Calculated properties

a-Al2O3 (7.2 OH/nm²), reaction O-H* + AlMe3 → O-AlMe2* + CH4 (AlMe3 = trimethylaluminium) at a full inhibitor layer of bis(dimethylamino)dimethylsilane (bound by SiMe2(NMe2)2 + H* → SiC4H12N* + C2H7N; 1.8 per nm²), in-plane cell area 1.11 nm² by r²SCAN+rVV10 (remark: one patch of a glass that a learned potential made; the slab has a lower form) => Bader charge of the reacting O atom at the transition state -1.57 e, Bader charge of the reacting H atom at the transition state 0.54 e, Bader charge of the reacting Al atom at the transition state 2.44 e, Bader charge of the reacting C atom at the transition state -0.59 e
a-SiO2 (4.1 OH/nm²), reaction O-[C6H15Si]* + HfCl4 → O-HfCl3* + [C6H15Si]Cl at a full inhibitor layer of butyl(dimethylamino)dimethylsilane (bound by SiMe2(nBu)(NMe2) + H* → SiC6H15* + C2H7N; 2.1 per nm²), less one molecule per cell,, in-plane cell area 1.45 nm² by r²SCAN+rVV10 (remark: one patch of a glass that a learned potential made; the slab has a lower form) => Bader charge of the reacting O atom at the transition state -1.60 e, Bader charge of the reacting Si atom at the transition state 2.86 e, Bader charge of the reacting Hf atom at the transition state 2.54 e, Bader charge of the reacting Cl atom at the transition state -0.66 e
a-HfO2 (6.7 OH/nm²), reaction Hf(MeCp)2Me2 → Hf(MeCp)2Me* + Me* (Hf(MeCp)2Me2 = dimethylbis(methylcyclopentadienyl)hafnium), in-plane cell area 1.19 nm² by r²SCAN+rVV10 (remark: one patch of a glass that a learned potential made; other bonds change too) => Bader charge of the reacting O atom at the transition state -1.30 e, Bader charge of the reacting C atom at the transition state -0.56 e
Cu2O(100) with 5.6 bridging OH per nm² (a model of copper's native oxide), reaction O-[C4H12NSi]* + Hf(NMe2)4 → O-Hf(NMe2)3* + [C4H12NSi]NMe2 (Hf(NMe2)4 = tetrakis(dimethylamido)hafnium) at a full inhibitor layer of bis(dimethylamino)dimethylsilane (bound by SiMe2(NMe2)2 + H* → SiC4H12N* + C2H7N; 1.4 per nm²), less one molecule per cell,, 1.43 nm² cell by r²SCAN+rVV10 => Bader charge of the reacting O atom at the transition state -1.52 e, Bader charge of the reacting Si atom at the transition state 3.08 e, Bader charge of the reacting Hf atom at the transition state 2.49 e, Bader charge of the reacting N atom at the transition state -1.24 e